First-principles data

When the gas-phase dissociative electron attachment e⁻ + GeCpMe3 → GeCpMe2 + CH3⁻ is calculated with B2GP-PLYP-D3(BJ)//ωB97X-D3(BJ) (remark: not checked against measurements), the thermochemical threshold energy at 0 K is 3.42 eV.
When the gas-phase dissociative electron attachment e⁻ + Ti(NH3) → Ti⁻ + NH3 is calculated with CCSD(T)//ωB97X-D3(BJ) (remark: not checked against measurements), the thermochemical threshold energy at 0 K is 0.73 eV.
When the gas-phase dissociative ionization e⁻ + NiBr(NH2) → Ni(NH2)⁺ + Br + 2 e⁻ is calculated with PBE0-D3(BJ)//ωB97X-D3(BJ) (remark: not checked against measurements), the thermochemical threshold energy at 0 K is 11.23 eV.
When the gas-phase dissociative ionization e⁻ + VEtCl3 → VCl3 + C2H5⁺ + 2 e⁻ is calculated with r2SCAN-D4//ωB97X-D3(BJ) (remark: not checked against measurements), the thermochemical threshold energy at 0 K is 10.11 eV.
We ran PBE0-D3(BJ)//ωB97X-D3(BJ) on the gas-phase dissociative electron attachment e⁻ + AlMe2(SiH3) → AlMe2 + SiH3⁻ (remark: not checked against measurements) and found that its thermochemical threshold energy at 0 K is 1.60 eV.
When the gas-phase ion-pair formation e⁻ + SnMe3(acac) → SnMe2(acac)⁺ + CH3⁻ + e⁻ (acac: acetylacetonato) is calculated with r2SCAN-D4//ωB97X-D3(BJ) (remark: not checked against measurements), the thermochemical threshold energy at 0 K is 7.65 eV.
We ran B2GP-PLYP-D3(BJ)//ωB97X-D3(BJ) on the gas-phase dissociative ionization e⁻ + GaF3(OMe2) → GaF2(OMe2) + F⁺ + 2 e⁻ (remark: not checked against measurements) and found that its thermochemical threshold energy at 0 K is 22.98 eV.
We ran B2GP-PLYP-D3(BJ)//ωB97X-D3(BJ) on the gas-phase dissociative electron attachment e⁻ + BMe(NH2) → B(NH2) + CH3⁻ (remark: not checked against measurements) and found that its thermochemical threshold energy at 0 K is 3.02 eV.
When the gas-phase dissociative electron attachment e⁻ + Si(CH2Ph)F3 → Si(CH2Ph)F2 + F⁻ is calculated with B2GP-PLYP-D3(BJ)//ωB97X-D3(BJ) (remark: not checked against measurements), the thermochemical threshold energy at 0 K is 3.59 eV.
When the gas-phase dissociative electron attachment e⁻ + BCl2(OPh) → BCl2⁻ + OPh is calculated with PBE0-D3(BJ)//ωB97X-D3(BJ) (remark: not checked against measurements), the thermochemical threshold energy at 0 K is 3.57 eV.
When the gas-phase dissociative electron attachment e⁻ + ZnMeCl → ZnMe⁻ + Cl is calculated with B2GP-PLYP-D3(BJ)//ωB97X-D3(BJ) (remark: not checked against measurements), the thermochemical threshold energy at 0 K is 3.85 eV.
We ran B2GP-PLYP-D3(BJ)//ωB97X-D3(BJ) on the gas-phase dissociative ionization e⁻ + SiMe3(dmp) → SiMe3⁺ + dmp + 2 e⁻ (dmp: 3-dimethylaminopropyl) (remark: not checked against measurements) and found that its thermochemical threshold energy at 0 K is 9.92 eV.
When the gas-phase dissociative electron attachment e⁻ + NMe2Pr → (CH3)2NCH2CH2⁻ + CH3 (parent molecule: N,N-dimethylpropylamine) is calculated with r2SCAN-D4//ωB97X-D3(BJ) (remark: not checked against measurements), the thermochemical threshold energy at 0 K is 3.31 eV.
We ran r2SCAN-D4//ωB97X-D3(BJ) on gas-phase OH⁺ formation via e⁻ + PO(OH) → PO + OH⁺ + 2e⁻ (remark: not checked against measurements) and found that its thermochemical threshold energy at 0 K is 17.64 eV.
We ran CCSD(T)//ωB97X-D3(BJ) on the gas-phase ion-pair formation e⁻ + CH3CO → CH2=C=O⁺ + H⁻ + e⁻ (parent molecule: acetyl radical) (remark: not checked against measurements) and found that its thermochemical threshold energy at 0 K is 10.64 eV.
We ran PBE0-D3(BJ)//ωB97X-D3(BJ) on the gas-phase dissociative electron attachment e⁻ + Se(iPr)Cl → SeCl⁻ + iPr (remark: not checked against measurements) and found that its thermochemical threshold energy at 0 K is 0.13 eV.
We ran ωB97M-V//ωB97X-D3(BJ) on the gas-phase ion-pair formation e⁻ + MnMe2 → MnMe⁺ + CH3⁻ + e⁻ (remark: not checked against measurements) and found that its thermochemical threshold energy at 0 K is 9.37 eV.
When the dissociative (e,2e) ionization of gas-phase Sc(SH) to Sc⁺ and neutral SH is calculated with r2SCAN-D4//ωB97X-D3(BJ) (remark: not checked against measurements; a ground state's spin is unsure; an electronic state is unsure), the thermochemical threshold energy at 0 K is 9.73 eV.
When the reaction SeH(CH=CH2)(g) + e⁻ → SeH⁻(g) + C₂H₃(g) is calculated with B2GP-PLYP-D3(BJ)//ωB97X-D3(BJ) (remark: not checked against measurements), the thermochemical threshold energy at 0 K is 1.01 eV.
When the gas-phase dissociative ionization e⁻ + YCl3(C2H4) → YCl3⁺ + C2H4 + 2 e⁻ is calculated with r2SCAN-D4//ωB97X-D3(BJ) (remark: not checked against measurements), the thermochemical threshold energy at 0 K is 11.13 eV.
We ran PBE0-D3(BJ)//ωB97X-D3(BJ) on the gas-phase dissociative electron attachment e⁻ + Nb(NMe2)2 → Nb(NMe2) + NMe2⁻ (remark: not checked against measurements) and found that its thermochemical threshold energy at 0 K is 3.04 eV.
When dissociative ionization of gaseous HfF₄ into HfF₃ + F⁺ + 2 e⁻ by electron impact is calculated with ωB97M-V//ωB97X-D3(BJ) (remark: not checked against measurements), the thermochemical threshold energy at 0 K is 24.37 eV.
When the formation of the WF₂Cl₃⁺/F⁻ ion pair in electron collisions with free WF₃Cl₃ molecules is calculated with PBE0-D3(BJ)//ωB97X-D3(BJ) (remark: not checked against measurements), the thermochemical threshold energy at 0 K is 9.42 eV.
When the gas-phase dissociative ionization e⁻ + AlCl2(OPh) → AlCl(OPh) + Cl⁺ + 2 e⁻ is calculated with r2SCAN-D4//ωB97X-D3(BJ) (remark: not checked against measurements), the thermochemical threshold energy at 0 K is 17.95 eV.